Relaxed structures from a DFT study of Ti2N (P42/mnm); anti-rutile-type structure, in tension along [001]

They can include metastable forms, forms that only their symmetry keeps from distorting, and reference structures, such as a clean host or a free molecule. Many lattices were held, and may come from another functional.

The crystal (Ti2N), relaxed in r2SCAN with its tensile strain held at 1% and its other strains free:
{"group": "P4_2/mnm", "cell": {"a": 4.925, "c": 3.053}, "sites": [["N", "2a", 0, 0, 0], ["Ti", "4f", 0.203, 0.797, 0.5]]}

The crystal (Ti2N), relaxed in r2SCAN with its tensile strain held at 2.5% and its other strains free:
{"group": "P4_2/mnm", "cell": {"a": 4.91, "c": 3.098}, "sites": [["N", "2a", 0, 0, 0], ["Ti", "4f", 0.2032, 0.7968, 0.5]]}

The crystal (Ti2N), relaxed in r2SCAN with its tensile strain held at 5% and its other strains free:
{"group": "P4_2/mnm", "cell": {"a": 4.884, "c": 3.173}, "sites": [["N", "2a", 0, 0, 0], ["Ti", "4f", 0.204, 0.796, 0.5]]}

The crystal (Ti2N), relaxed in r2SCAN with its tensile strain held at 7.5% and its other strains free:
{"group": "P4_2/mnm", "cell": {"a": 4.86, "c": 3.249}, "sites": [["N", "2a", 0, 0, 0], ["Ti", "4f", 0.2048, 0.7952, 0.5]]}

The crystal (Ti2N), relaxed in r2SCAN with its tensile strain held at 10% and its other strains free:
{"group": "P4_2/mnm", "cell": {"a": 4.834, "c": 3.325}, "sites": [["N", "2a", 0, 0, 0], ["Ti", "4f", 0.2055, 0.7945, 0.5]]}

The crystal (Ti2N), relaxed in r2SCAN with its tensile strain held at 12.5% and its other strains free:
{"group": "P4_2/mnm", "cell": {"a": 4.808, "c": 3.4}, "sites": [["N", "2a", 0, 0, 0], ["Ti", "4f", 0.2063, 0.7937, 0.5]]}

The crystal (Ti2N), relaxed in r2SCAN with its tensile strain held at 15% and its other strains free:
{"group": "P4_2/mnm", "cell": {"a": 4.786, "c": 3.476}, "sites": [["N", "2a", 0, 0, 0], ["Ti", "4f", 0.2068, 0.7932, 0.5]]}

The crystal (Ti2N), relaxed in r2SCAN with its tensile strain held at 17.5% and its other strains free:
{"group": "P4_2/mnm", "cell": {"a": 4.763, "c": 3.551}, "sites": [["N", "2a", 0, 0, 0], ["Ti", "4f", 0.2074, 0.7926, 0.5]]}

The crystal (Ti2N), relaxed in r2SCAN with its tensile strain held at 20% and its other strains free:
{"group": "P4_2/mnm", "cell": {"a": 4.742, "c": 3.627}, "sites": [["N", "2a", 0, 0, 0], ["Ti", "4f", 0.208, 0.792, 0.5]]}

The crystal (Ti2N), relaxed in r2SCAN with its tensile strain held at 22.5% and its other strains free:
{"group": "P4_2/mnm", "cell": {"a": 4.719, "c": 3.702}, "sites": [["N", "2a", 0, 0, 0], ["Ti", "4f", 0.2085, 0.7915, 0.5]]}

The crystal (Ti2N), relaxed in r2SCAN with its tensile strain held at 25% and its other strains free:
{"group": "P4_2/mnm", "cell": {"a": 4.697, "c": 3.778}, "sites": [["N", "2a", 0, 0, 0], ["Ti", "4f", 0.2086, 0.7914, 0.5]]}

The crystal (Ti2N), relaxed in r2SCAN with its tensile strain held at 32.5% and its other strains free:
{"group": "P4_2/mnm", "cell": {"a": 4.629, "c": 4.005}, "sites": [["N", "2a", 0, 0, 0], ["Ti", "4f", 0.2093, 0.7907, 0.5]]}

The crystal (Ti2N), relaxed in r2SCAN with its tensile strain held at 35% and its other strains free:
{"group": "P4_2/mnm", "cell": {"a": 4.609, "c": 4.08}, "sites": [["N", "2a", 0, 0, 0], ["Ti", "4f", 0.2098, 0.7902, 0.5]]}

The crystal (Ti2N), relaxed in r2SCAN with its tensile strain held at 30% and its other strains free:
{"group": "P4_2/mnm", "cell": {"a": 4.652, "c": 3.929}, "sites": [["N", "2a", 0, 0, 0], ["Ti", "4f", 0.2092, 0.7908, 0.5]]}

The crystal (Ti2N), relaxed in r2SCAN with its tensile strain held at 27.5% and its other strains free:
{"group": "P4_2/mnm", "cell": {"a": 4.672, "c": 3.853}, "sites": [["N", "2a", 0, 0, 0], ["Ti", "4f", 0.2088, 0.7912, 0.5]]}

The crystal (Ti2N), relaxed in PBEsol with its tensile strain held at 1% and its other strains free:
{"group": "P4_2/mnm", "cell": {"a": 4.892, "c": 3.034}, "sites": [["N", "2a", 0, 0, 0], ["Ti", "4f", 0.203, 0.797, 0.5]]}

The crystal (Ti2N), relaxed in PBEsol with its tensile strain held at 2.5% and its other strains free:
{"group": "P4_2/mnm", "cell": {"a": 4.877, "c": 3.079}, "sites": [["N", "2a", 0, 0, 0], ["Ti", "4f", 0.2029, 0.7971, 0.5]]}

The crystal (Ti2N), relaxed in PBEsol with its tensile strain held at 5% and its other strains free:
{"group": "P4_2/mnm", "cell": {"a": 4.852, "c": 3.154}, "sites": [["N", "2a", 0, 0, 0], ["Ti", "4f", 0.2033, 0.7967, 0.5]]}

The crystal (Ti2N), relaxed in PBEsol with its tensile strain held at 7.5% and its other strains free:
{"group": "P4_2/mnm", "cell": {"a": 4.825, "c": 3.229}, "sites": [["N", "2a", 0, 0, 0], ["Ti", "4f", 0.2038, 0.7962, 0.5]]}

The crystal (Ti2N), relaxed in PBEsol with its tensile strain held at 10% and its other strains free:
{"group": "P4_2/mnm", "cell": {"a": 4.798, "c": 3.304}, "sites": [["N", "2a", 0, 0, 0], ["Ti", "4f", 0.2044, 0.7956, 0.5]]}

The crystal (Ti2N), relaxed in PBEsol with its tensile strain held at 12.5% and its other strains free:
{"group": "P4_2/mnm", "cell": {"a": 4.772, "c": 3.379}, "sites": [["N", "2a", 0, 0, 0], ["Ti", "4f", 0.2049, 0.7951, 0.5]]}

The crystal (Ti2N), relaxed in PBEsol with its tensile strain held at 15% and its other strains free:
{"group": "P4_2/mnm", "cell": {"a": 4.747, "c": 3.454}, "sites": [["N", "2a", 0, 0, 0], ["Ti", "4f", 0.2052, 0.7948, 0.5]]}

The crystal (Ti2N), relaxed in PBEsol with its tensile strain held at 17.5% and its other strains free:
{"group": "P4_2/mnm", "cell": {"a": 4.723, "c": 3.529}, "sites": [["N", "2a", 0, 0, 0], ["Ti", "4f", 0.2056, 0.7944, 0.5]]}

The crystal (Ti2N), relaxed in PBEsol with its tensile strain held at 20% and its other strains free:
{"group": "P4_2/mnm", "cell": {"a": 4.699, "c": 3.604}, "sites": [["N", "2a", 0, 0, 0], ["Ti", "4f", 0.2059, 0.7941, 0.5]]}

The crystal (Ti2N), relaxed in PBEsol with its tensile strain held at 22.5% and its other strains free:
{"group": "P4_2/mnm", "cell": {"a": 4.675, "c": 3.679}, "sites": [["N", "2a", 0, 0, 0], ["Ti", "4f", 0.2061, 0.7939, 0.5]]}

The crystal (Ti2N), relaxed in PBEsol with its tensile strain held at 25% and its other strains free:
{"group": "P4_2/mnm", "cell": {"a": 4.649, "c": 3.754}, "sites": [["N", "2a", 0, 0, 0], ["Ti", "4f", 0.2061, 0.7939, 0.5]]}

The crystal (Ti2N), relaxed in PBEsol with its tensile strain held at 27.5% and its other strains free:
{"group": "P4_2/mnm", "cell": {"a": 4.624, "c": 3.829}, "sites": [["N", "2a", 0, 0, 0], ["Ti", "4f", 0.2061, 0.7939, 0.5]]}

The crystal (Ti2N), relaxed in PBEsol with its tensile strain held at 32.5% and its other strains free:
{"group": "P4_2/mnm", "cell": {"a": 4.574, "c": 3.98}, "sites": [["N", "2a", 0, 0, 0], ["Ti", "4f", 0.2059, 0.7941, 0.5]]}

The crystal (Ti2N), relaxed in PBEsol with its tensile strain held at 35% and its other strains free:
{"group": "P4_2/mnm", "cell": {"a": 4.551, "c": 4.055}, "sites": [["N", "2a", 0, 0, 0], ["Ti", "4f", 0.206, 0.794, 0.5]]}

The crystal (Ti2N), relaxed in PBEsol with its tensile strain held at 37.5% and its other strains free:
{"group": "P4_2/mnm", "cell": {"a": 4.531, "c": 4.13}, "sites": [["N", "2a", 0, 0, 0], ["Ti", "4f", 0.2058, 0.7942, 0.5]]}

The crystal (Ti2N), relaxed in PBEsol with its tensile strain held at 30% and its other strains free:
{"group": "P4_2/mnm", "cell": {"a": 4.599, "c": 3.905}, "sites": [["N", "2a", 0, 0, 0], ["Ti", "4f", 0.206, 0.794, 0.5]]}

The crystal (Ti2N), relaxed in RPBE with its tensile strain held at 1% and its other strains free:
{"group": "P4_2/mnm", "cell": {"a": 4.975, "c": 3.083}, "sites": [["N", "2a", 0, 0, 0], ["Ti", "4f", 0.203, 0.797, 0.5]]}

The crystal (Ti2N), relaxed in RPBE with its tensile strain held at 2.5% and its other strains free:
{"group": "P4_2/mnm", "cell": {"a": 4.959, "c": 3.129}, "sites": [["N", "2a", 0, 0, 0], ["Ti", "4f", 0.2033, 0.7967, 0.5]]}

The crystal (Ti2N), relaxed in RPBE with its tensile strain held at 5% and its other strains free:
{"group": "P4_2/mnm", "cell": {"a": 4.934, "c": 3.205}, "sites": [["N", "2a", 0, 0, 0], ["Ti", "4f", 0.204, 0.796, 0.5]]}

The crystal (Ti2N), relaxed in RPBE with its tensile strain held at 7.5% and its other strains free:
{"group": "P4_2/mnm", "cell": {"a": 4.909, "c": 3.281}, "sites": [["N", "2a", 0, 0, 0], ["Ti", "4f", 0.2048, 0.7952, 0.5]]}

The crystal (Ti2N), relaxed in RPBE with its tensile strain held at 10% and its other strains free:
{"group": "P4_2/mnm", "cell": {"a": 4.883, "c": 3.358}, "sites": [["N", "2a", 0, 0, 0], ["Ti", "4f", 0.2057, 0.7943, 0.5]]}

The crystal (Ti2N), relaxed in RPBE with its tensile strain held at 12.5% and its other strains free:
{"group": "P4_2/mnm", "cell": {"a": 4.859, "c": 3.434}, "sites": [["N", "2a", 0, 0, 0], ["Ti", "4f", 0.2064, 0.7936, 0.5]]}

The crystal (Ti2N), relaxed in RPBE with its tensile strain held at 15% and its other strains free:
{"group": "P4_2/mnm", "cell": {"a": 4.836, "c": 3.51}, "sites": [["N", "2a", 0, 0, 0], ["Ti", "4f", 0.207, 0.793, 0.5]]}

The crystal (Ti2N), relaxed in RPBE with its tensile strain held at 17.5% and its other strains free:
{"group": "P4_2/mnm", "cell": {"a": 4.814, "c": 3.587}, "sites": [["N", "2a", 0, 0, 0], ["Ti", "4f", 0.2078, 0.7922, 0.5]]}

The crystal (Ti2N), relaxed in RPBE with its tensile strain held at 20% and its other strains free:
{"group": "P4_2/mnm", "cell": {"a": 4.794, "c": 3.663}, "sites": [["N", "2a", 0, 0, 0], ["Ti", "4f", 0.2084, 0.7916, 0.5]]}

The crystal (Ti2N), relaxed in RPBE with its tensile strain held at 22.5% and its other strains free:
{"group": "P4_2/mnm", "cell": {"a": 4.771, "c": 3.739}, "sites": [["N", "2a", 0, 0, 0], ["Ti", "4f", 0.2089, 0.7911, 0.5]]}

The crystal (Ti2N), relaxed in RPBE with its tensile strain held at 25% and its other strains free:
{"group": "P4_2/mnm", "cell": {"a": 4.752, "c": 3.816}, "sites": [["N", "2a", 0, 0, 0], ["Ti", "4f", 0.2091, 0.7909, 0.5]]}

The crystal (Ti2N), relaxed in RPBE with its tensile strain held at 30% and its other strains free:
{"group": "P4_2/mnm", "cell": {"a": 4.708, "c": 3.968}, "sites": [["N", "2a", 0, 0, 0], ["Ti", "4f", 0.2099, 0.7901, 0.5]]}

The crystal (Ti2N), relaxed in RPBE with its tensile strain held at 32.5% and its other strains free:
{"group": "P4_2/mnm", "cell": {"a": 4.687, "c": 4.044}, "sites": [["N", "2a", 0, 0, 0], ["Ti", "4f", 0.2103, 0.7897, 0.5]]}

The crystal (Ti2N), relaxed in RPBE with its tensile strain held at 35% and its other strains free:
{"group": "P4_2/mnm", "cell": {"a": 4.67, "c": 4.121}, "sites": [["N", "2a", 0, 0, 0], ["Ti", "4f", 0.2106, 0.7894, 0.5]]}

The crystal (Ti2N), relaxed in RPBE with its tensile strain held at 27.5% and its other strains free:
{"group": "P4_2/mnm", "cell": {"a": 4.729, "c": 3.892}, "sites": [["N", "2a", 0, 0, 0], ["Ti", "4f", 0.2096, 0.7904, 0.5]]}
